[harmonic transition-state theory on rev-vdW-DF2] the reaction HI* → H* + I* on Al-terminated θ-CuAl2(001) precovered with 13.7 O per nm², 1.46 nm² cell (remark: this method missed its lab check on clean surfaces' barriers; the surface itself rearranges; the layer rearranges into a lower form than its reference; the layer has a lower arrangement that the search missed; the barrier may be far too high, as the path may not begin at the reactant's lowest pose; the saddle has no imaginary mode on a rigid slab; counts from the reactant's rearranged layer; the top may be too high, as its layer is in a higher form than the reactant's; may include a further rebuilding of the surface; the saddle is mainly another motion than the bond's breaking): log10 of the reverse rate coefficient in s⁻¹ per surface site at 300 °C, for unit coverages of the reacting species = -17.2
[ωB97M-V//ωB97X-D3(BJ)] gaseous RhF5⁻, anion of: rhodium pentafluoride: ground-state spin multiplicity (2S + 1) = 2
[RPBE//rev-vdW-DF2] AlH2Cl/Cu(111) adsorption system (remark: the same calculation in rev-vdW-DF2 missed its lab check): adsorption energy, with more negative values meaning stronger binding = -1.00 eV, formation energy E_f with respect to solid aluminum and gaseous HCl and H2 = -1.21 eV
[RPBE] diffusion of the Ni vacancy along the Σ9 (221)[1-10] symmetric tilt grain boundary in CsCl-type NiAl (remark: not checked against measurements): migration energy along [1-10] = 1.54 eV, migration energy along [11-4] = 1.78 eV, excess migration barrier over bulk for the easiest direction = -0.84 eV, migration barrier in the easiest direction minus the bulk's, plus the segregation energy = -0.97 eV
[r²SCAN+rVV10] m-ZrO2 (space group P21/c) with substitutional V at 12.5% of cation sites and N at 6.25% of anion sites, stress-free, one quasi-random Zr28V4O60N4 cell: average Bader charge per V atom = 2.19 e, average Bader charge per Zr atom = 2.67 e, average Bader charge per O atom = -1.31 e, average Bader charge per N atom = -1.21 e
[ωB97M-V/SMD//B3LYP-D4 with no outer waters] [Al(C7H3NO4)(H2O)3]+ (solvent: water), octahedral, singlet, ligand bound by 2 carboxyl O and 1 ring N; ligand, in any protonation state: dipicolinate: highest occupied MO energy = -10.393 eV, LUMO energy (may be a diffuse state) = -0.156 eV, Gibbs energy of solvation in a continuum solvent = -429.5 kJ mol⁻¹, μ about the COM = 11.20 D
[transition-state theory on r²SCAN+rVV10] amorphous silicon oxycarbide with 9% C and no H (modelled as Si42C10O64), one Ar atom, at one cell's bottleneck, in a ring of 6 Si, 1 C and 5 O atoms, centred 1.79 Å from the nearest atom of the undisturbed glass, closest contact Ar to O 2.44 Å (remark: not checked against measurements; the glass is a bond-switching model; may hold only below about 10^5 Pa; uncertain by an order of magnitude or more; a real film may be far more permeable): base-10 logarithm of the gas permeability of that cell in mol/(m·s·Pa) at 25 °C in the dilute limit = -66.7
[HSE06 on r²SCAN geometries] amorphous Ga-Zn oxide (Ga:Zn = 1:5), Ga atom (neighbours O at 1.83, 1.84 and 1.90 Å; nearest metal Zn at 2.72 Å; 1.83 Å from the defect) with the most spin in its sphere at an O vacancy (charge +1; the missing O was bonded to 1 Ga and 3 Zn; nearest metals Ga at 1.8 Å, Zn at 2.3 Å, Zn at 2.3 Å, Zn at 2.4 Å and Zn at 3.5 Å) (remark: a learned potential made the glass; this form is never the stable one in HSE06): s-projected atomic spin population (PAW sphere) = 0.091 electrons, on-site p spin magnetisation within the PAW radius = 0.103 electrons, d-projected spin population within the atomic PAW sphere = 0.010 electrons
[DFT-PBEsol] hcp Co, substitutional platinum (remark: the same calculation in RPBE missed its lab check): lowest principal elastic dipole moment (positive sign: defect expands the lattice) = 8.4 eV, second-largest principal component of the elastic dipole tensor (positive if the defect expands the lattice) = 9.1 eV, elastic dipole tensor, max. principal value (> 0 for expansion) = 9.1 eV
[HSE06 on r²SCAN geometries] amorphous InGaZnO4, O atom (bonded to 1 In, 1 Ga and 1 Zn at 1.86 to 2.16 Å), defect-free, quenched sample 7 (remark: such values missed their lab check; a learned potential made the glass; the sign means little, as η is near 1): ¹⁷O NMR quadrupolar coupling parameter C_Q = -4.44 MHz
[transition-state theory on rev-vdW-DF2//r²SCAN+rVV10] bare Ru(0001), reaction Hf(NEtMe)4 → Hf(NEtMe)3* + NEtMe* (Hf(NEtMe)4 = tetrakis(ethylmethylamido)hafnium) at a full inhibitor layer of butylphosphonic acid (bound by BuPO3H2 → PC4H10O3* + ½ H2; 5.7 per nm²), 1.57 nm² cell, gas at 10 Pa (remark: not checked against measurements; a surface atom is drawn up, over an unknown barrier; from a constrained structure, not a true saddle; the reference layer relaxed to a lower form; the top may be a constrained point on the way into the layer; with estimated vibrations): log k (base 10, k in s⁻¹) for the surface reaction from the adsorbed state at 250 °C = -57.3
[ωB97M-V//ωB97X-D3(BJ)] gas-phase dissociation GaMeI⁺ → GaMe⁺ + I (remark: not checked against measurements): ΔE of dissociation at 0 K = 2.70 eV